Simulation summary

Calculations on the elementary step SiH₂(CH₃)₂* + * → SiH(CH₃)₂* + H* on Cu(111) with RPBE//rev-vdW-DF2 yield an energy of the transition state relative to the gas-phase reactant of 0.54 eV.

With DD-r²SCAN + one-dimensional multiphonon theory with HSE06 coupling, we obtain for the Vac(C)–Ti(Si) complex in 4H-SiC (hk configuration, C(h) and Si(k) sites, total magnetic moment 0 μ_B for q = +2 and 1 μ_B for q = +1) (remark: such values missed their lab check badly, and real capture can be far faster) a direct multiphonon capture cross-section at 300 K (hole capture at charge +1) of 3.6e-21 cm².

With r²SCAN, we obtain for an O atom (bonded to 1 In, 1 Ga and 1 Zn at 1.80 to 2.25 Å) in InGaZnO₄ quenched into the amorphous state at 270 K ps⁻¹ (defect-free, melt-quenched sample 4) (remark: such values missed their lab check; a learned potential made the glass; the sign means little, as η is near 1) a quadrupole coupling C_Q of ¹⁷O of 4.27 MHz and a field-gradient asymmetry η of 0.96.

Calculations on In-As bond breaking by OH⁻(aq) in InAs modeled as an InCl₂(H₂O)-AsH₂ cluster (hydrolytic pathway, 1 M etchant, 3 added explicit waters) with B3LYP-D4/C-PCM (remark: this method missed its lab check; the metal has fewer neighbors than in many solids, so may react far more easily than its film; the metal may hold too few waters; ωB97M-V's barriers on metals are below measured ones) yield a Gibbs energy rise at 25 °C (between the two points that set ωB97M-V's barrier) of 117.0 kJ/mol.

With ωB97M-V//ωB97X-D3(BJ), we obtain for gaseous Hf(OiPr)2 (name: diisopropoxohafnium) a Hf 5d share of the extra electron's orbital in the relaxed anion of 97 % and a root-mean-square radius of the extra electron's orbital in the relaxed anion of 1.6 Å.

Calculations on a surface Ru atom (bonded to 9 Ru, and to In of the adsorbate; level with the adsorbate-free surface's top heavy atom; one of 3 alike) beside reacted InCl3 (split into ClIn (on Ru) and 2 × Cl (on Ru)) on bare Ru(0001) surface (coverage 0.99 × 10¹⁴ cm⁻²) with r²SCAN+rVV10 (remark: other products may be lower) yield a shortest bond length Ru-Ru of 2.56 Å, a longest bond length Ru-Ru of 2.77 Å and a bond length Ru-In (to the adsorbate) of 2.71 Å.

With HSE, we obtain for phosphorus hopping between interstitial positions in ordered Hf₀.₅Zr₀.₅O₂ (Pc) (an ordered alloy, path: the lowest for long-range travel along one line, charge -1) (remark: a rival form or path lies close; not checked against measurements) a migration volume (positive if pressure raises the barrier) of 2.7 Å³, a slope of the migration barrier with tensile biaxial strain in the (001) plane of -81 meV/% and a slope of the migration barrier with tensile strain under uniaxial stress along [100] of -46 meV/%.

With scalar-relativistic PBE0, we obtain for an isolated pair of neutral V and Tc atoms (lowest electronic state found, relative to the separate atoms) (remark: not checked against measurements) an interaction energy (0.25 Å apart) of 10151.4 eV, an interaction energy (0.3 Å apart) of 6729.7 eV, an interaction energy (0.35 Å apart) of 4490.3 eV, an interaction energy (0.4 Å apart) of 3125.0 eV, an interaction energy (0.45 Å apart) of 2244.9 eV and an interaction energy (0.5 Å apart) of 1646.8 eV.

With r²SCAN+rVV10, we obtain for atomic F on AlN(0001) with OH on 75% and H₂O on 25% of the top Al atoms (coverage of 1.00 × 10¹⁴ cm⁻²) (remark: the slab has an unscreened polarization field; the surface is metastable, as it has a lower form; a bond of the surface opens) a deformation energy of the surface of 4.44 eV, an interaction energy of the deformed adsorbate and surface of -6.61 eV, a nonlocal dispersion term of the adsorption energy of -0.10 eV, a zero-point energy change on adsorption of 0.06 eV and a highest harmonic wavenumber of the adsorbate of 672 cm-1.

Calculations on a surface Ta atom (bonded to H and 5 N; 0.5 Å below the adsorbate-free surface's top heavy atom) beside reacted SiHMe3 (split into C3H9Si (on N) and H (on Ta)) on bare, distorted (100) surface of cubic TaN (coverage 0.65 × 10¹⁴ cm⁻²) with r²SCAN ΔSCF on r²SCAN+rVV10 geometries (remark: its lab check passed, but had no case like this; the thin slab distorts; the surface is metastable, as it has a lower form; the slab is probably too thin, so it may be 0.4 eV off; other products may be lower) yield a core-level Ta 4f7/2 binding-energy shift (relative to the substrate's own line) of -0.39 eV, an initial-state part of the Ta 4f7/2 shift (relative to the substrate's own line) of -0.54 eV and a final-state (screening) part of the Ta 4f7/2 shift (relative to the substrate's own line) of 0.15 eV.

Calculations on Al(C₂H₅)₂Cl* -> Al(C₂H₅)₂* + Cl* on γ-TiAl(110) with Al termination with optB88-vdW//rev-vdW-DF2 (remark: the same calculation in rev-vdW-DF2 missed its lab check; a reactant or product has no intact minimum) yield an activation barrier from the adsorbed reactant of 0.23 eV and an energy of the transition state relative to the gas-phase reactant of -1.26 eV.

With CCSD(T)//ωB97X-D3(BJ), we obtain for the gas-phase dissociative ionization e⁻ + SeMe(NCO) → Se(NCO)⁺ + CH3 + 2 e⁻ (remark: not checked against measurements) a thermochemical threshold energy at 0 K of 11.69 eV.